Crystal  Space group  System  Functional  Remark  Result  measured
SrRuO3  I4/mcm  +3% uniaxial strain along [001]  DFT (PBE)  -  density of states within about 0.2 eV of the Fermi level 0.436 states/eV per atom; spin polarisation near the Fermi level -32.51 %; largest spin moment on one atom 1.362 μB; energy relative to the unstrained cell 6.728 meV/atom; uniaxial stress, positive in tension 5.337 GPa  unstrained SrRuO3 (perovskite, Pnma): ordered moment 1.4 μB (for Ru, neutron diffraction)
AgCuAl2  P-6m2  biaxial ε_∥ = +3%, (10-10) plane  r2SCAN+rVV10  -  density of states within about 0.2 eV of the Fermi level 0.241 states/eV per atom; mean Fermi velocity 8.858 10⁵ m/s; energy relative to the unstrained cell 17.55 meV/atom; mean in-plane stress, positive in tension 6.131 GPa  -
RuCo2Si6  P-3m1  -  DFT (PBEsol)  -  density of states within about 0.2 eV of the Fermi level 0.351 states/eV per atom  -
CaMg2Pb  P4/mmm  on the lattice of SrMg2Pb  DFT (PBEsol)  -  density of states within about 0.2 eV of the Fermi level 0.505 states/eV per atom; mean Fermi velocity 6.692 10⁵ m/s  -
Ni  Fm-3m  -  DFT (PBEsol)  -  density of states within about 0.2 eV of the Fermi level 1.648 states/eV per atom; mean Fermi velocity 2.845 10⁵ m/s; spin polarisation near the Fermi level -79.27 %; shear modulus (Hill average) 105.9 GPa; Young's modulus (Hill average) 275.1 GPa; elastic constant C44 147.9 GPa  shear modulus 76 GPa (electroformed), Young's modulus 207 GPa (bulk), C44 124.7 GPa (single crystal, 293 K, adiabatic)
SnSi3C2Ge2  Cm  biaxial ε_∥ = -1%, (001) plane  DFT (PBE)  -  density of states within about 0.2 eV of the Fermi level 0.106 states/eV per atom; energy relative to the unstrained cell 1.996 meV/atom; mean in-plane stress, positive in tension -1.901 GPa  -
KNaBiNbO6  Pmmm  -  rSCAN  doubtful  density of states within about 0.2 eV of the Fermi level 0.061 states/eV per atom  -
La2Co2AlAs  P4mm  +1.5% biaxial strain in the (001) plane, other dimensions held  DFT (PBE)  -  density of states within about 0.2 eV of the Fermi level 0.685 states/eV per atom; spin polarisation near the Fermi level 9.05 %; largest spin moment on one atom 0.659 μB; energy relative to the unstrained cell 4.392 meV/atom; mean in-plane stress, positive in tension 2.194 GPa  -
AuAg2Cd  P3m1  constrained to the AuAg2In lattice  DFT (PBE)  -  density of states within about 0.2 eV of the Fermi level 0.297 states/eV per atom; mean Fermi velocity 11.03 10⁵ m/s; Drude plasma energy (mean over directions) 7.726 eV; Drude plasma energy (in the basal plane) 7.691 eV; Drude plasma energy (along c) 7.795 eV; resistivity times mean free path, ρλ (mean over directions) 10.31 10⁻¹⁶ Ω m²  -
MoAg  Cmmm  -  r2SCAN meta-GGA  -  density of states within about 0.2 eV of the Fermi level 0.650 states/eV per atom; mean Fermi velocity 5.820 10⁵ m/s  -
Hf4N3  I4/mmm  biaxial ε_∥ = -0.5%, (001) plane  DFT (PBEsol)  -  density of states within about 0.2 eV of the Fermi level 0.423 states/eV per atom; energy relative to the unstrained cell 1.045 meV/atom; mean in-plane stress, positive in tension -2.623 GPa  -
TiNbSi2  Cmmm  -  PBE+SOC  -  density of states within about 0.2 eV of the Fermi level 0.529 states/eV per atom  -